Simulation summary

We ran DFT-r2SCAN on orthorhombic PtCuAu (Cmcm) and found that its absorption of a small sphere in water (400 to 700 nm) is 20 μm²/μm³ and its absorption of a small sphere in water (700 to 1350 nm) is 4.4 μm²/μm³.
We ran DFT-r2SCAN on Mg13Rh (C2/m) and found that its width of hyperbolic range is 0.00 eV and its mean interband ε2 from 800 to 2500 nm is 68.